ScI3 [R-3], Te on I's site by r2SCAN+rVV10 with HSE06 band edges → number of unpaired electrons per defect of charge +1 0.00, number of unpaired electrons per defect of charge 0 1, number of unpaired electrons per defect of charge -1 0.00
alpha-SnSe [Pnma, No. 62], V_Sn defect, at the chemical potential limit most favorable to the defect by r2SCAN+rVV10 with HSE06 band edges → E_f(q = +2, EF = E_VBM) 1.70 eV, E_f(q = 0, EF = E_VBM) 1.56 eV, E_f(q = -1, EF = E_VBM) 1.57 eV, E_f(q = -2, EF = E_VBM) 1.59 eV
Bi2TbO4Br [P4/mmm, No. 123], H_i defect by HSE06 (remark: 4f levels left out) → donor level (0/+) above Ev 2.27 eV, donor level (0/+) below Ec 0.00 eV
MoBaF6 (01-1) [P-1, No. 2], F termination above F, F and BaMo, from the bulk band edges by HSE06 → electron affinity 4.7 eV
2H-ZnSe, Zn_i defect by HSE06 (remark: further charges may be stable) → double donor level (+/2+) above Ev 1.48 eV, double donor level (+/2+) below Ec 0.98 eV, donor level (0/+) above Ev 1.88 eV, donor level (0/+) below Ec 0.57 eV
CdSiSb2 [I-42d], Cd on Sb's site by r2SCAN+rVV10 with HSE06 band edges → donor level (0/+) above Ev 0.35 eV, donor level (0/+) below Ec 0.59 eV, acceptor level (−/0) above Ev 0.41 eV, acceptor level (−/0) below Ec 0.53 eV
monoclinic ZrO2 [P21/c], Ca on Zr's site next to Ti on Zr's site by PBE0 (remark: the host may rearrange around Ca_Zr–Ti_Zr(0); the host may rearrange around Ca_Zr(0)) → binding energy Eb (isolated defects minus complex) for Ca_Zr[0] + Ti_Zr[0] → (Ca_Zr–Ti_Zr)[0] 0.51 eV
BiS2 [P21, No. 4] by r2SCAN+rVV10 → mean atomic volume 24 Å^3/atom
Y5Al3C4 [P4/mbm], (100) surface, ending in Y over Al by r²SCAN → average surface stress (fxx + fyy)/2 (positive in tension) 1.1 N/m
post-perovskite MgGeO3 [Cmcm, No. 63], Al_Mg defect, at the chemical potential limit most favorable to the defect by r2SCAN with HSE06 band edges → E_f(q = +1, EF = E_VBM) -2.02 eV, E_f(q = 0, EF = E_VBM) 2.70 eV
SrP7 [P21/c], (001) surface, ending in P over Sr by r²SCAN → surface energy per unit area 0.7 J m-2
Sn3HgSbP (001) [P21/m, No. 11], Sb termination above 2 Sn by r2SCAN+rVV10 → E_vac − EF 4.5 eV
Ru2HoSiC (100) [Cmcm, No. 63], Ru2HoSiC termination above Ru2HoSiC by r²SCAN → surface energy per unit area 2.3 J m-2
anorpiment (As2S3), (001) slab, S termination above As, S, As, S and S by r2SCAN+rVV10 → outward relaxation of surface S atoms relative to the slab center 0.01 Å
ZnCu2SiTeS3 [Cm, No. 8], V_S defect, 2a (0.86, 0, 0.71), allowed μi giving the lowest defect ΔHf by r2SCAN with HSE06 band edges (remark: further charges may be stable) → formation energy with the Fermi level at midgap 1.53 eV
In2ZnTeSe3 [P1, No. 1], V_Te defect, at the chemical potential limit most favorable to the defect by r2SCAN+rVV10 with HSE06 band edges → E_f(q = +2, EF = E_VBM) 1.10 eV, E_f(q = +1, EF = E_VBM) 1.68 eV, E_f(q = 0, EF = E_VBM) 1.55 eV, E_f(q = -1, EF = E_VBM) 3.28 eV, E_f(q = -2, EF = E_VBM) 4.94 eV, E_f(q = -3, EF = E_VBM) 7.48 eV